Computed values

CuPdAgIn [F-43m, cubic]; MACE-MPA-0 (machine-learned potential); elastic constant C11: 102.8 GPa; elastic constant C12: 107.5 GPa; elastic constant C44: 54.42 GPa